C24H24N2O12 [P-1] | r2SCAN | r2SCAN gap without the coupling 1.42 eV